Calculated properties

| Crystal | Symmetry | Case | Method | Remark | Substitution energy [eV] |
|---|---|---|---|---|---|
| MgZn3Ga2 | Immm | In on the Mg site, 1 in 6 | r²SCAN+rVV10 | doubtful: it includes the strain energy of another functional's geometry | 1.0 |
| PtNi3Si5 | P3m1 | Co on the Ni site (next to 1 Pt and 7 Si), 1 in 12 | hybrid DFT (HSE06) | - | 0.3 |
| pyrite-type GeN2 | Pa-3 | O on the N site, 1 in 16 | DFT (r2SCAN) | - | -0.8 |
| Mn3Co4Si | I4/mmm | Zn on the Mn site (site 1 of 2), 1 in 12 | DFT (r2SCAN) | - | 1.0 |